ωB97M-V//ωB97X-D3(BJ) predicts that gaseous ScCl2(OMe) (name: dichloro(methoxo)scandium) has an O 2p character of the orbital vacated on vertical ionization of 54 %, a Cl 3p character of the orbital vacated on vertical ionization of 28 %, a H 1s character of the orbital vacated on vertical ionization of 10 %, a C 2p character of the orbital vacated on vertical ionization of 6 % and a root-mean-square radius of the orbital emptied on vertical ionisation of 2.2 Å.
r2SCAN+rVV10 gives MoO2Cl2 adsorbed on a full inhibitor layer of aniline (bound by aniline → C6H6N* + ½ H2; 2.6 per nm²) on clean molybdenum (110) surface (1.54 nm² cell) (remark: not checked against measurements; the adsorbed precursor is ionized, so this holds only at about one per cell) a molecular adsorption energy, E(surface + molecule) − E(surface) − E(molecule) of -1.15 eV.
r2SCAN with semicore states predicts that an O atom (bonded to 1 In, 1 Ga and 1 Zn at 1.85 to 2.08 Å) in amorphous InGaZnO4 (cooled at 3 K/ps) (defect-free, quenched sample 7) (remark: such values missed their lab check; a learned potential made the glass) has a NQCC C_Q for ¹⁷O of 3.73 MHz.
HSE predicts that substitutional F on the O site in amorphous In-Zn-O (In:Zn = 2:1) (at an O site originally bonded to In at 2.11 Å, In at 2.14 Å, In at 2.16 Å, Zn at 2.39 Å) (remark: a learned potential made the glass; not checked against measurements; one site in one model; includes a lasting rearrangement of the glass) has an E_CBM - E(1+/1-) of -1.08 eV.
PBE0-D3(BJ)//ωB97X-D3(BJ) predicts that the gas-phase dissociative electron attachment e⁻ + Mo(vinyl)F5 → MoF5 + C2H3⁻ (remark: not checked against measurements) has a thermochemical threshold E_th(0 K) of 0.83 eV.
B2GP-PLYP-D3(BJ)//ωB97X-D3(BJ) gives the gas-phase dissociative ionization e⁻ + Si(NMe2)(OMe)2 → Si(NMe2)(OMe) + OCH3⁺ (rearranged) + 2 e⁻ (remark: not checked against measurements) a thermochemical threshold E_th(0 K) of 9.95 eV.
r2SCAN + harmonic transition-state theory predicts that H_{i} diffusion in Ag (Fm-3m) (no tunneling, under 1 bar of H2, as if the solution stayed dilute and no compound formed) (remark: this method missed its lab check on activation energies) has a base-10 logarithm of the permeability in atoms per meter per second at 100 °C of 7.4, a base-10 logarithm of the permeability in atoms per meter per second at 400 °C of 12.8 and a base-10 logarithm of the permeability in atoms per meter per second at 800 °C of 15.3.
r²SCAN predicts that an In atom (bonded to 5 O; 3.81 Å from the defect) at interstitial H (charge +1; as a hydroxyl; nearest metals Zn at 2.4 Å, Ga at 2.5 Å, In at 2.6 Å, In at 2.9 Å and Ga at 3.0 Å) in a-In–Ga–Zn–O with cation ratio In:Ga:Zn = 3:2:1 (remark: not checked against measurements; a learned potential made the glass; without the cell's charged background, about 0.2 eV higher per unit of positive charge; with the core hole its sign may differ) has an In 1s binding energy shift in the initial-state approximation, relative to the In mean in the pristine film of 0.11 eV and an initial-state In 1s core-level shift (CLS) from the same atom's binding energy in the pristine structure of 0.08 eV.
r2SCAN+rVV10 predicts that monoclinic P21/c Hf0.5Zr0.5O2 with 6.25% cation-site Sr doping and 3.12% of O sites vacant for charge compensation (clamped to the polar phase's (111) plane at +2% biaxial strain, in its own lowest orientation, one quasi-random Hf15Zr15Sr2O62 cell) (remark: not checked against measurements) has a direction-averaged clamped-strain static permittivity of 19.6, a strain-clamped static relative permittivity normal to the film, long axis at about 55° and twofold axis at about 55° to the normal, which lies in the obtuse angle of 20.6, an average high-frequency dielectric constant ε_∞ of 4.75, a minimum principal static dielectric constant (clamped, constant strain) of 16.9, a median principal value of the static relative permittivity tensor, constant strain of 20.6 and a highest principal static k value at fixed strain of 21.4.
RPBE-D3//r2SCAN+rVV10 gives VOCl3 on hydroxylated α-cristobalite SiO2(101) with 4.9 Q3 silanols per nm² (coverage 0.61 per nm², intact) (remark: the same calculation in r2SCAN+rVV10 missed its lab check) an adsorption energy (negative if bound) of -0.30 eV.
HSE06 on r2SCAN geometries gives an In atom (neighbours O at 2.11, 2.12, 2.12 and 2.30 Å; nearest metal Ga at 2.88 Å; 3.34 Å from the defect) at an O vacancy holding one H (charge 0; as H on metal; the missing O was bonded to 1 In and 2 Ga; nearest metals Ga at 1.6 Å, Ga at 1.7 Å, In at 2.9 Å, Ga at 3.1 Å and Ga at 3.2 Å) in amorphous In-Ga mixed oxide with a molar In-to-Ga ratio of 1:2 (remark: not checked against measurements; a learned potential made the glass; this method's Ga and In couplings were 30 to 70% too small in two measured radicals; the isotropic part lacks core polarization; this form is never the stable one in HSE06) a ¹¹⁵In Fermi contact hyperfine coupling of 1380 MHz, a weakest principal hyperfine coupling to the indium-115 nucleus of 1313 MHz, a principal ¹¹⁵In hyperfine coupling constant of intermediate magnitude of 1315 MHz and a largest-magnitude principal value of the ¹¹⁵In hyperfine tensor of 1511 MHz.
RPBE predicts that a substitutional Rh atom in W (remark: the same calculation in PBEsol missed its lab check) has a principal value of the isotropic elastic dipole tensor, P (positive = expansive) of -2.5 eV.